DFT results

| compound | system | method | remark | result |
|---|---|---|---|---|
| bare Ru(0001) | reaction [C2H3O2]* + Ru(PhEt)(Et-chd) → [C2H3O2]Ru(PhEt)* + Et-chd (Ru(PhEt)(Et-chd) = (1-ethyl-1,4-cyclohexadiene)(ethylbenzene)ruthenium) at a full inhibitor layer of acetic acid (bound by AcOH → C2H3O2* + ½ H2; 7.6 per nm²), 1.57 nm² cell | r²SCAN+rVV10 | not checked against measurements | reaction energy from the separated reactants to the separated products 2.02 eV |
| loss of one Cl atom from adsorbed SiH2Cl2 to the Ni/Si-terminated NiSi(111) surface, leaving SiH2Cl* and Cl* | - | RPBE//rev-vdW-DF2 | not checked against measurements | reaction energy E_rxn, non-interacting separate adsorbates -1.21 eV |
| surface reaction MoO((CH3)3CN)(ads) → MoO(ads) + (CH3)3CN(ads) on Mo(321) | - | r²SCAN+rVV10//rev-vdW-DF2 | this method puts whole depositions too far uphill | reaction energy E_rxn, non-interacting separate adsorbates 0.04 eV |
| Al–CH3CH(CH2)CH3 bond cleavage in Al(CH3CH(CH2)CH3)(Cp)* to give Al(Cp)* and CH3CH(CH2)CH3* on the Al/Rh-terminated (110) surface of RhAl | - | r²SCAN+rVV10//rev-vdW-DF2 | this method puts whole depositions too far uphill | reaction energy E_rxn, non-interacting separate adsorbates 0.21 eV |
| loss of one H atom from adsorbed NH3 to the surface, forming NH2* and H*, on Al-terminated Al3Ti(110) | - | rev-vdW-DF2 | not checked against measurements | reaction energy E_rxn, non-interacting separate adsorbates -0.39 eV |
| surface reaction ZnF(ads) → Zn(ads) + F(ads) on Ir(111) | - | optB88-vdW//rev-vdW-DF2 | this method puts whole depositions too far uphill | reaction energy E_rxn, non-interacting separate adsorbates 0.74 eV |
| formation of MoO2Br* and HBr* from MoO2Br2* and H* on Si-terminated MoSi2(10-11) (hexagonal phase) | - | RPBE//rev-vdW-DF2 | this method puts whole depositions too far uphill | reaction energy E_rxn, non-interacting separate adsorbates 0.81 eV |
| loss of one I atom from adsorbed SiI3N(CH3)2 to the surface, forming SiI2N(CH3)2* and I*, on Si-terminated NbSi2(10-12) | - | RPBE//rev-vdW-DF2 | not checked against measurements | reaction energy E_rxn, non-interacting separate adsorbates -1.54 eV |
| reaction TiI4* + Si* → TiI3* + SiI* on Si-terminated C54-TiSi2(111) | - | rev-vdW-DF2 | this method puts whole depositions too far uphill; the surface itself rearranges | reaction energy E_rxn, non-interacting separate adsorbates -0.50 eV |
| Cu(111) (clean surface) | reaction [CH3S]* + Ru(tmm)(CO)3 → [CH3S]Ru(tmm)(CO)2* + CO (Ru(tmm)(CO)3 = tricarbonyl(trimethylenemethane)ruthenium) at a full inhibitor layer of methanethiol (bound by MeSH → CH3S* + ½ H2; 6.1 per nm²), less one molecule per cell,, 1.48 nm² cell | rev-vdW-DF2//r²SCAN+rVV10 | not checked against measurements; the separated products may be too high | reaction energy from the separated reactants to the separated products 0.89 eV |
| formation of Mo(NH3)Br* and Br* from Mo(NH3)Br2* on the Mo/N-terminated β-Mo2N(001) slab | - | optB88-vdW//rev-vdW-DF2 | this method puts whole depositions too far uphill | reaction energy E_rxn, non-interacting separate adsorbates 0.18 eV |
| F-terminated Si(111) with one F per top-layer Si atom | etch step ClF3(g) → ClF (near the surface, with no covalent bond to it) + 2 F (together on the site's own Si), with the surface's Si-Si (the named bond) parted (the first reaction of ClF3 near the Si-Si back bond of (*Si)3SiF), 1.15 nm² cell | HSE06-D3(BJ)//r²SCAN+rVV10 | not checked against measurements; its electronic state is in doubt | reaction energy ΔE_r from the isolated reactants to the product -3.80 eV |
| amorphous phase of Si2N2O | reaction Si-N + HBr → Si-Br + H-N of one molecule with one Si-N bond, at one 1.75 Å bond picked as typical, with the attacked Si bonded to 2 O and 2 N, and the leaving N to 3 Si at angles of 131° and 132° to the bond | rev-vdW-DF2 on r²SCAN+rVV10 geometries | the same calculation in r2SCAN+rVV10 missed its lab check on reaction energies; a learned potential made the glass | reaction energy relative to the gas-phase molecule and the pristine glass (negative = exothermic) 1.77 eV |
| a-HfO2 slab with 6.7 surface OH per nm² | reaction O-H* + Hf(MeCp)2Me(OMe) → O-Hf(MeCp)2Me* + MeOH (Hf(MeCp)2Me(OMe) = methoxo(methyl)bis(methylcyclopentadienyl)hafnium), 1.19 nm² cell | rev-vdW-DF2//r²SCAN+rVV10 | not checked against measurements; one patch of a glass that a learned potential made | adsorbed-product state energy with respect to the isolated reactants -0.58 eV; reaction energy from the separated reactants to the separated products 0.01 eV; ΔE, separated reactants → separated products, annealed surface -0.58 eV; by-product desorption energy 0.59 eV |
| cyclo[CH(SiCl3)CHCHCHCH]* → Cp(ads) + SiCl3* on the Si-terminated (111) surface of NiSi2 | - | RPBE//rev-vdW-DF2 | not checked against measurements | reaction energy E_rxn, non-interacting separate adsorbates -0.12 eV |
| surface step CCHCHCHCHO* + O* → CCHCHCHCO* + OH* on the (111) face of nickel | - | optB88-vdW//rev-vdW-DF2 | not checked against measurements | reaction energy E_rxn, non-interacting separate adsorbates -0.02 eV |
| W(110) (clean surface) | reaction HfCp(NMe2)3 → C11H22HfN3* + H* (by C-H scission; HfCp(NMe2)3 = (cyclopentadienyl)tris(dimethylamido)hafnium) at a full inhibitor layer of pyrrole (bound by pyrrole → C4H4N* + ½ H2; 4.7 per nm²), 1.48 nm² cell | rev-vdW-DF2//r²SCAN+rVV10 | not checked against measurements; a product has no bond to the surface, and might desorb | adsorbed-product state energy with respect to the isolated reactants 0.00 eV |
| densified vitreous SiO2 | reaction Si-O + H2O → Si-OH + H-O of one molecule with one Si-O bond, mean over 3 typical bonds | r²SCAN+rVV10 | this method missed its lab check on reaction energies; the glass is a bond-switching model; at some sites the attacked bond doesn't fully break | reaction energy relative to the gas-phase molecule and the pristine glass (negative = exothermic) 0.83 eV |
| loss of one H atom from adsorbed CH3CH2CHC to the surface, forming CH3CHCHC* and H*, on Al-terminated RuAl(100) | - | r²SCAN+rVV10//rev-vdW-DF2 | not checked against measurements | reaction energy E_rxn, non-interacting separate adsorbates 0.16 eV |
| CH3C(O)N(a) → CH3CO(a) + N(a) on the Co(0001) facet | - | optB88-vdW//rev-vdW-DF2 | not checked against measurements | reaction energy E_rxn, non-interacting separate adsorbates 0.22 eV |
| otherwise clean Ge(001)-2×1 at ε∥ = +1.5% | reaction SiH2* → SiH* + H* (decomposition of an adsorbed fragment; the group's H moves to a surface Ge atom that is bonded to its site) bridging neighbouring atoms of two dimers in one row (Ge and Ge), 2.64 nm² cell | r²SCAN+rVV10 | not checked against measurements | reaction energy to the product at the most stable site found -0.38 eV |
| Si0.5Ge0.5(100) (2×1) reconstruction with one Cl on each atom of the dimers | etch step (*Ge)(*Si)SiCl2 + Cl(g) → (*Si)SiCl3 + *Ge• (Cl• breaking the Si-Ge back bond, from the Si side; once the site has reacted with 1 Cl2), 1.22 nm² cell | r²SCAN+rVV10 | not checked against measurements; includes the strain of a crowded layer; its electronic state is in doubt; one random arrangement of the alloy; without the halogen atom's spin-orbit coupling | reaction energy ΔE_r from the isolated reactants to the product -2.42 eV |
| clean (111) surface of Rh | reaction Br* + H* → HBr (ligand's removal by adsorbed hydrogen; following HBr → Br* + H*), 0.99 nm² cell | r²SCAN+rVV10 | not checked against measurements; r2SCAN+rVV10's magnetism here may be an artefact | energy change of reaction, final state = separated products 2.54 eV |
| silicon-rich amorphous SiN:H containing 13 at.% hydrogen (modeled as Si52N56H16) | reaction Si-N + H2O → Si-OH + H-N of one molecule with one Si-N bond, at one 1.81 Å bond picked for a low product, with the attacked Si bonded to 1 H, 2 N and 1 Si, and the leaving N to 3 Si at angles of 107° and 133° to the bond | r²SCAN+rVV10 | this method missed its lab check on reaction energies; the glass is a bond-switching model; includes a lasting rearrangement of the glass | reaction energy relative to the gas-phase molecule and the pristine glass (negative = exothermic) -1.29 eV |